Simulation summary

Compound & Space group & Functional & ε$_{2}$ at 0.5 eV excluding the intraband (Drude) term & ε$_{2}$ at 0.75 eV excluding the intraband (Drude) term & ε$_{2}$ at 1 eV excluding the intraband (Drude) term & ε$_{2}$ at 1.25 eV excluding the intraband (Drude) term & ε$_{2}$ at 1.5 eV excluding the intraband (Drude) term & ε$_{2}$ at 2 eV excluding the intraband (Drude) term \\
\hline
PbZr2O2 & I4/mmm & DFT-r2SCAN & 17 & 20 & 14 & 13 & 11 & 7.9 \\